Task: estimate the HSE06 result for Bi2O2(SO3) (P1) (no spin).
Answer: calculated E_gap 3.67 eV

Task: estimate the r²SCAN result for Sc4ZnAl3 (R-3m).
Answer: total magnetic moment per atom 0.00 Bohr magnetons per atom

Task: estimate the r2SCAN+rVV10 result for RuSc3Si3(101) (Pnma, no. 62).
Answer: specific surface energy 1.84 J/m2

Task: estimate the r²SCAN result for potassium auride (KAu) (Pm-3m, no. 221).
Answer: formation energy per atom -0.30 eV atom⁻¹

Task: estimate the r²SCAN result for Co3FeTb2(01-15) (R-3m, no. 166).
Answer: electron work function 3.29 eV

Task: estimate the r2SCAN+rVV10 result for Ag16Hg8S24Se8Sn7W (Cm, no. 8).
Answer: ρ 5.99 g/cc, energy relative to competing phases 66 meV atom⁻¹, cohesive energy of the solid 3.15 eV atom⁻¹ and D(EF) 0.09 per eV per atom

Task: estimate the r²SCAN result for a neutral Al vacancy in GaAl3P4 (P-43m).
Answer: vacancy-induced change in total magnetic moment 3 Bohr magnetons

Q: What does r²SCAN give for MnN3Sr3 (P6_3/m, no. 176)?
A: The ρ is 4.49 g/cc, the energy relative to competing phases is -26 meV atom⁻¹, the cohesive energy of the solid is 4.17 eV atom⁻¹ and the D(EF) is 0.45 per eV per atom.

Task: estimate the r2SCAN+rVV10 result for a K interstitial in ordered MgTe0.5Se0.5 (R3m, no. 160).
Answer: partial atomic volume of a single added K atom 39.4 Å^3 and Δμ_tot of the cell upon incorporation of a single K atom 0.00 Bohr magnetons

Task: estimate the r²SCAN result for the (110) surface of Sc2Ir5BeB2 (P4/mbm) (another cut).
Answer: specific surface energy 2.41 J/m2

Q: What does HSE06 give for ordered ZnSe0.2S0.8 (I-4, no. 82)?
A: The calculated E_gap is 3.21 eV.

Task: estimate the r²SCAN result for Al3Hf2Li (R-3m, no. 166).
Answer: average formation energy E_f for a vacancy set 2.14 eV